Relaxed structures from a DFT study of the recoil ejection of F from the surface of a rearranged form of amorphous InGaZnO4 with OH, then modified (OH replaced by F: 1.7 per nm²)

They can include metastable forms, forms that only their symmetry keeps from distorting, and reference structures, such as a clean host or a free molecule. Many lattices were held, and may come from another functional. Learned potentials proposed many of the starting structures, and made any amorphous part.

A slab (2 F, 12 Ga, 12 H, 12 In, 53 O and 12 Zn atoms), relaxed in r2SCAN with the first 49 atoms held:
103
Lattice="10.829 0 0 0.3179 10.7511 0 0 0 25.8" pbc="T T F"
H 6.159 1.301 2.038
H 9.985 6.903 2
O 6.706 1.677 2.732
H 1.831 8.44 2.737
O 10.09 6.826 2.95
O 8.868 9.608 3.05
H 6.772 5.285 3.134
O 2.513 8.651 3.381
H 3.297 10.146 3.561
Zn 3.717 7.121 3.902
Zn 6.086 3.032 4.03
O 6.423 4.947 3.963
O 2.601 5.678 4.016
In 7.698 0.346 4.124
Zn 0.766 6.134 4.088
Ga 9.493 8.29 4.071
O 3.888 10.652 4.162
O 5.386 7.717 4.442
O 4.489 2.702 5.114
O 0.259 7.92 5.051
O 1.716 3.176 5.243
Zn 1.709 9.127 5.236
Ga 4.83 9.322 5.173
O 7.258 2.042 5.269
In 2.622 1.39 5.402
H 9.552 5.044 5.396
O 10.501 5.272 5.447
O 6.345 10.305 5.376
O 8.415 7.617 5.45
In 3.377 4.463 5.578
In 6.727 6.307 5.645
O 9.246 10.389 5.787
O 0.994 0.127 5.881
O 3.435 8.629 6.243
In 5.629 1.426 6.6
O 8.09 4.944 6.619
O 4.987 5.459 6.582
Ga 10.218 0.599 6.681
O 9.913 2.411 6.734
Zn 8.079 2.971 6.749
In 10.23 7.105 6.838
In 7.68 9.351 6.783
In 0.573 3.853 6.89
O 3.678 0.929 7.12
O 2.184 5.177 7.183
Zn 4.381 7.154 7.381
O 6.287 7.765 7.385
O 6.467 2.804 7.964
Zn 2.419 8.977 7.968
O 0.562 8.526 7.814
O 6.63 0.116 8.024
O 1.452 2.232 8.163
Zn 5.768 4.598 8.215
O 10.412 5.438 8.217
O 9.887 0.3 8.546
O 8.773 8.266 8.461
Ga 2.886 1.216 8.764
Ga 8.8 4.884 8.888
O 3.375 7.432 8.964
Ga 7.099 7.512 9.044
Ga 10.285 9.278 9.121
O 7.157 5.69 9.221
In 2.397 5.449 9.258
O 2.841 10.243 9.326
In 7.348 1.439 9.432
O 8.832 3.017 9.366
In 10.716 2.162 9.487
O 4.301 4.585 9.515
O 6.143 8.554 10.209
Zn 4.189 8.68 10.259
O 3.493 1.913 10.373
O 1.074 3.892 10.438
Ga 4.682 3.292 10.748
H 1.076 7.372 10.697
O 11.076 8.922 10.728
O 1.386 6.439 10.821
O 8.019 0.044 10.883
O 6.455 2.809 10.896
O 9.17 5.089 10.914
Zn 1.778 10.173 11.056
O 0.438 1.112 11.206
Ga 7.185 9.457 11.469
Ga 0.172 5.208 11.589
Ga 7.839 3.775 11.679
In 1.957 2.525 11.931
O 3.219 9.158 11.855
Zn 9.466 0.632 12.079
O 8.288 8.132 12.074
O 3.73 3.76 12.31
Ga 8.453 6.335 12.365
O 8.96 2.506 12.481
Zn 10.28 8.39 12.464
H 3.783 9.673 12.456
F 5.916 10.145 12.524
O 7.232 5.092 12.789
H 9.746 2.966 12.852
O 10.257 6.486 12.862
O 0.518 3.878 12.982
H 4.192 3.778 13.157
F 2.233 1.09 13.319
O 10.352 10.087 13.4
H 0.36 10.356 13.805
H 0.613 4.255 13.868
